Simulation summary

Sn6C5Ge (P31m) by DFT (r2SCAN) -> formation energy from the elements 0.70 eV atom⁻¹